Simulation summary

Within r2SCAN+rVV10, perovskite BaTiO3 with 1 Ca for Ba and 1 Zr for Ti in 8 formula units (one quasi-random cell, stress-free) (remark: not checked against measurements) is found to have a total energy relative to the perovskite end members (0.875 BaTiO3 + 0.125 CaZrO3) of 52.6 meV per formula unit.